In2P2S2Te5Se in P1 (-0.5% uniaxial strain along [010]) was studied in DFT-PBEsol (remark: without LO-TO splitting), where its top zone-centre optical mode equals 505 1/cm.
Within DFT-PBEsol, Ag2TeI4 in I4/m (-0.8% biaxial strain in the (100) plane) (remark: without LO-TO splitting) is found to have a top zone-centre optical mode of 146 1/cm.